Crystal & System & Theory & Remark & Bader charge on Mg in the ground state [e] & Final-state Bader charge of Mg, including the core-hole charge [e] & Range of initial-state Mg 2p3/2 core-level shifts among like atoms (max − min) [eV] \\
\hline
bare MgO(100) surface & surface Mg atom (bonded to 4 O, and to F of the adsorbate; level with the adsorbate-free surface's top heavy atom; one of 3 alike) beside reacted XeF2 (split into Xe (with no bond to the surface) and 2 × F (on Mg)), adsorbate coverage of 0.71 per nm² & r²SCAN on r²SCAN+rVV10 geometries & other products may be lower & 1.68 & 2.26 & 0.31 \\